## rhombohedral Bi₂Te₃ (No. 166), at 4.5 GPa
PBE+D3(BJ) results
length of lattice vector a: 4.262 Å
lattice parameter c: 29.37 Å
D_calc: 8.633 g/cc
average nearest-neighbor distance ⟨dNN⟩: 3.048 Å
mean bond length between the Bi site and its 6 nearest neighbours: 3.092 Å
experiment: Bi2Te3 (tellurobismuthite, R-3m) at ambient pressure: a = 4.383, c = 30.487 Å (hexagonal axes); Bi2Te3 (tetradymite, R-3m) at ambient pressure: density = 7.7 g/cm³

## orthorhombic ordered Mg₀.₇₅Cd₀.₁₂₅Zn₀.₁₂₅Se (No. 65), +1% biaxial strain in the (100) plane, other dimensions held
HSE06@PBE results
calculated minimum vertical band gap: 1.043 eV

## orthorhombic ordered Cs₁.₅K₁.₅OBr (No. 69)
DFT (PBE) results
directional harmonic mean hole mass ⟨1/mh*⟩⁻¹: 0.891 mₑ

## hexagonal CoSn (No. 194)
DFT (PBEsol) results
magnetization M: 0.40 μ_B/atom

## chalcopyrite LiInSe₂
DFT (PBEsol) results
remark: doubtful: it includes the strain energy of another functional's geometry
formation energy from the elements: -0.81 eV atom⁻¹

## ordered Sn₀.₅Ge₀.₅Sb₂S₄, atomically thin sheet
HSE03 results
CBM depth below vacuum: 4.93 eV

## orthorhombic YCoAl₄ (No. 63)
DFT (PBE) results
length of lattice vector a: 4.065 Å
unit cell dimension b: 15.54 Å
lattice parameter c: 6.555 Å

## monoclinic Ga₂AlBAs₄ (No. 6)
PBE+D3(BJ) results
calculated bandgap: 0.47 eV